Computed values

Q: What does DFT-PBEsol give for trigonal SrMg2N2 (#164)?
A: The G_H is 74.77 GPa, the Young's modulus (Voigt–Reuss–Hill average) is 179.6 GPa, the elastic stiffness coefficient c11 is 196.5 GPa, the elastic stiffness coefficient c12 is 53.28 GPa and the elastic stiffness coefficient c13 is 53.44 GPa.